First-principles data

SiCl4 adsorbed on bare C54-TiSi2(001), coverage 0.64 per nm², reacted: split into SiCl3 (on Si and Ti) and Cl (on Ti), 1 Si-Cl bond opened / optB88-vdW (remark: not checked against measurements; the thin slab distorts; the surface is metastable, as it has a lower form; other products may be lower) / energy of reactive adsorption from the gas phase, negative for exothermic adsorption: -2.94 eV
indium phosphide (InP), In monovacancy, charge 0, spin 1/2, about Cs symmetry, nucleus: P with 4 In at 2.54 to 2.60 Å, 2.6 Å from the atom with the most spin, mean of 2 alike / DD-PBE0 on HSE06 geometries (remark: a lower, rearranged state exists; the state is in doubt) / spin density integrated over the atom's Voronoi cell: 0.062 electrons